1. bare monoclinic HfO2(-111), one impact of a neutral 25 eV Kr atom, incident along the normal, on a line that passes 0.80 Å from O 1.2 Å below the top and 1.59 Å from Hf 1.2 Å below the top, slab at 0 K: r2SCAN molecular dynamics (remark: one trajectory, not a mean) kinetic energy of the atoms that stay (at the run's end, after 340 fs) 7.77 eV, gain in potential energy (at the run's end, after 340 fs) 7.74 eV, energy carried off by the damping that stands for the surrounding solid (at the run's end, after 340 fs) 6.46 eV